Calculated properties

| crystal | case | functional | remark | result |
|---|---|---|---|---|
| an O vacancy near the interface of amorphous HfO2 on amorphous Al2O3 | 0.1 Å into the amorphous Al2O3 from interface 1 | hybrid DFT (HSE06) | one site in one model; the glass itself may hold the carrier; the defect moves or rebonds away from this site; a lower structure may be missing; this method missed its lab check | thermodynamic charge-state transition energy (+2/-1) measured from the valence band top of amorphous HfO2 4.89 eV |
| near-interfacial V_O in an amorphous HfO2/SiO2 bilayer, both layers amorphous | z = 0.8 Å into amorphous SiO2, with z = 0 at interface 1 | DFT (r2SCAN) | one site in one model; one charge is only metastable; a nearby site is lower; a lower state of another sort isn't counted; includes a wider rearrangement of the stack; an unsure charge correction; the same calculation in HSE06 missed its lab check | thermodynamic charge-state transition energy (0/-2) measured from the valence band top of amorphous HfO2 4.72 eV |